PtPd5Si3 (Amm2) by DFT-PBE => near-Fermi-level density of states (DOS, window half-width ≈ 0.2 eV) 0.209 states/eV per atom
Sn4S5Se3 (R3m, #160), (0001) plane strained biaxially by -0.8% by DFT (LDA) (remark: doubtful: the gap is so narrow that the bands may be inverted) => conduction-band effective mass 0.29 m_e